Q: What does ωB97M-V//ωB97X-D3(BJ) give for MoCl4 + N2O → MoOCl4 + N2 (O transfer, gas phase) (remark: this method missed its lab check on activation energies)?
A: The activation enthalpy at 298 K relative to the separated reactants on the triplet surface is 149.1 kJ/mol.

Task: estimate the ωB97M-V//PBE0-D3(BJ) result for the gas-phase reaction SnCp2 + H2O → SnCp(OH) + CpH (remark: not checked against measurements; the barrier from the reactants' complex may be much higher).
Answer: enthalpy of activation at 298 K (one step, relative to separated reactants) 45.3 kJ/mol, G_TS − ΣG(separated reactants) at 298 K and 1 bar, one step 87 kJ/mol, G_TS − ΣG(separated reactants) at 500 K and 1 bar, one step 117 kJ/mol and G_TS − ΣG(separated reactants) at 700 K and 1 bar, one step 146 kJ/mol

Q: What does r2SCAN-D4//PBE0-D3(BJ) give for the gas-phase reaction SnMe3(NiPr2) → SnHMe3 + iPrN=CMe2 (remark: not checked against measurements)?
A: The Δ‡H at 298 K (one step) is 209.8 kJ/mol.

Q: What does ωB97M-V//ωB97X-D3(BJ) give for the vapor-phase conversion of MoCl5 to Mo((CH3)3CNH)Cl4 by protonolysis with (CH3)3CNH2 (byproduct HCl) (remark: this method missed its lab check on activation energies)?
A: The H(TS) − H(separated reactants) at 298 K on the doublet (S = 1/2) surface is 15.7 kJ/mol.

Task: estimate the PBE0-D3(BJ)//ωB97X-D3(BJ) (ωB97X-V for some structures) result for the gas-phase formation of MoO(SiH3)F3 and HF from MoOF4 and SiH4 by silylation (remark: not checked against measurements).
Answer: ΔH‡(298 K) relative to separated reactants on the singlet surface 169.4 kJ/mol

Task: estimate the ωB97M-V//ωB97X-D3(BJ) result for the gas-phase reaction WF6 + cyclo[OSiH2OSiH2] → W(OSiH2OSiH2F)F5 (second reactant: a molecular model of a siloxane ring of two Si; surface modeled: silica) (remark: not checked against measurements).
Answer: ΔH‡(298 K) relative to separated reactants on the singlet surface -6.1 kJ/mol

Q: What does r2SCAN-D4//PBE0-D3(BJ) give for the gas-phase reaction Ge(OEt)2 → Ge(OH)(OEt) + C2H4 (remark: not checked against measurements)?
A: The Δ‡H at 298 K (one step) is 244.7 kJ/mol.

Task: estimate the r2SCAN-D4//ωB97X-D3(BJ) result for the vapor-phase conversion of TiI4 to Ti(N(CH3)2)I3 by protonolysis with HN(CH3)2 (byproduct HI) (remark: the same calculation in ωB97M-V missed its lab check on activation energies; the saddle lies below the separated products).
Answer: ΔH‡(298 K) relative to separated reactants on the singlet surface 13.6 kJ/mol

Q: What does PW6B95-D3(BJ)//ωB97X-D3(BJ) give for the gas-phase oxidative addition IrCl(CO)3 + SiH4 → IrH(SiH3)Cl(CO)3 (remark: the same calculation in ωB97M-V missed its lab check on activation energies)?
A: The ΔH‡(298 K) relative to separated reactants on the singlet surface is 16.9 kJ/mol.

Task: estimate the r2SCAN-D4//ωB97X-D3(BJ) result for the gas-phase ligand exchange RhCl(CO)2 + SiH2I2 → RhI(CO)2 + SiH2ClI (remark: not checked against measurements; the saddle lies below the separated products).
Answer: ΔH‡(298 K) relative to separated reactants on the singlet surface -60.1 kJ/mol

Task: estimate the r2SCAN-D4//ωB97X-D3(BJ) result for the gas-phase abstraction YCl3 + H → YCl2 + HCl (remark: the same calculation in ωB97M-V missed its lab check on activation energies; the saddle lies below the separated products).
Answer: H(TS) − H(separated reactants) at 298 K on the doublet (S = 1/2) surface 46.4 kJ/mol

Task: estimate the r2SCAN-D4//PBE0-D3(BJ) result for the gas-phase reaction In(dmap) + H2O → In(OH) + Hdmap (dmap: 1-dimethylamino-2-propoxo) (remark: not checked against measurements; the saddle lies below the separated products; the reactants first form a complex; the barrier from the reactants' complex may be much higher).
Answer: enthalpy of activation at 298 K (one step, relative to separated reactants) -49.8 kJ/mol

Q: What does ωB97M(2)//PBE0-D3(BJ) give for the gas-phase reaction Cr(acac)3 + H2O → Cr(OH)(acac)2 + Hacac (acac: acetylacetonato) (remark: not checked against measurements; the saddle lies below the separated products; the barrier from the reactants' complex may be much higher)?
A: The enthalpy of activation at 298 K (one step, relative to separated reactants) is 95.5 kJ/mol.

Task: estimate the r2SCAN-D4//PBE0-D3(BJ) result for the gas-phase reaction Ti(NEt2)4 + NH3 → Ti(NH2)(NEt2)3 + HNEt2 (remark: not checked against measurements; the barrier from the reactants' complex may be much higher).
Answer: enthalpy of activation at 298 K (one step, relative to separated reactants) 52.4 kJ/mol

Task: estimate the PBE0-D3(BJ)//ωB97X-D3(BJ) result for the gas-phase silylation MoH2Cp2 + SiH4 → MoH2(SiH3)Cp + CpH (remark: not checked against measurements; the saddle lies below the separated products; part of the path wasn't followed, so the barrier may be higher).
Answer: ΔH‡(298 K) relative to separated reactants on the singlet surface 150.3 kJ/mol

Task: estimate the CCSD(T)//PBE0-D3(BJ) result for the gas-phase reaction GaMe2(OtBu) → GaMe2(OH) + Me2C=CH2 (remark: not checked against measurements).
Answer: Δ‡H at 298 K (one step) 255.3 kJ/mol

Task: estimate the ωB97M-V//PBE0-D3(BJ) result for the gas-phase reaction SiHCl3 + HF → SiFCl3 + H2 (remark: not checked against measurements; the barrier from the reactants' complex may be much higher).
Answer: enthalpy of activation at 298 K (one step, relative to separated reactants) 137.7 kJ/mol, G_TS − ΣG(separated reactants) at 298 K and 1 bar, one step 178 kJ/mol, G_TS − ΣG(separated reactants) at 500 K and 1 bar, one step 206 kJ/mol and G_TS − ΣG(separated reactants) at 700 K and 1 bar, one step 234 kJ/mol

Q: What does ωB97M(2)//PBE0-D3(BJ) give for the gas-phase reaction Ga(OiPr) → Ga(OH) + propene (remark: not checked against measurements)?
A: The Δ‡H at 298 K (one step) is 260.8 kJ/mol.

Task: estimate the r2SCAN-D4//ωB97X-D3(BJ) result for the gas-phase addition of NH3 to rhodium mono(acetylacetonate) affording RhH(acac)(NH2) (acac: acetylacetonate) (remark: the same calculation in ωB97M-V missed its lab check on activation energies; a ground state's spin is unsure).
Answer: activation enthalpy at 298 K relative to the separated reactants on the triplet surface -37.9 kJ/mol

Task: estimate the CCSD(T)//PBE0-D3(BJ) result for the gas-phase reaction As(OiPr)3 → AsH(OiPr)2 + Me2CO (remark: not checked against measurements).
Answer: Δ‡H at 298 K (one step) 208.0 kJ/mol

Q: What does r2SCAN-D4//PBE0-D3(BJ) give for the gas-phase reaction As(NEt2)3 → AsH(NEt2)2 + EtN=CHMe (remark: not checked against measurements)?
A: The Δ‡H at 298 K (one step) is 276.0 kJ/mol.

Task: estimate the CCSD(T)//PBE0-D3(BJ) result for the gas-phase reaction BiH2(OMe) → BiH + MeOH (remark: not checked against measurements; the products need a change of spin).
Answer: Δ‡H at 298 K (one step) 146.4 kJ/mol

Task: estimate the RPBE//PBE0-D3(BJ) result for the gas-phase reaction Al(CH3CH(CH2)CH3)2(acac) → Al(CH3CH(CH2)CH3)(acac)(CH3) + CH3CHCH2 (acac: acetylacetonate) (remark: the same calculation in ωB97M-V missed its lab check on main-group barriers).
Answer: one-step enthalpy of activation, 298 K 224.3 kJ/mol

Task: estimate the PW6B95-D3(BJ)//ωB97X-D3(BJ) result for the gas-phase reaction of Co(CO)3 with NH3 giving the oxidative-addition product CoH(NH2)(CO)3 (remark: the same calculation in ωB97M-V missed its lab check on activation energies).
Answer: H(TS) − H(separated reactants) at 298 K on the doublet (S = 1/2) surface 98.9 kJ/mol